monoclinic C10H5Cl4NS2 (P21, No. 4) by r2SCAN+rVV10 => average Bader volume per C atom 10.0 Å3, average Bader volume per H atom 6.3 Å3, average Bader volume per N atom 15.2 Å3, average Bader volume per S atom 24.5 Å3, average Bader volume per Cl atom 29.4 Å3
monoclinic Y2Co intermetallic (C2/m, No. 12) by r2SCAN => stiffness coefficient c11 72.6 GPa, stiffness coefficient c12 33.5 GPa, stiffness coefficient c13 30.6 GPa, stiffness coefficient c22 89.8 GPa, stiffness coefficient c23 35.1 GPa, stiffness coefficient c33 89.1 GPa
monoclinic CuCdAlS3 (copper cadmium aluminum sulfide) (Cm, No. 8) by GW (G0W0 from r2SCAN) => Z_VBM 0.72, CBM quasiparticle weight Z 0.80
cubic HfFeRuGe (hafnium iron ruthenium germanide) (F-43m, No. 216) by r2SCAN + SOC => ΔSO 0.002 eV, valence-band spin splitting Δv 0.00 meV, conduction band spin-splitting energy 0.00 meV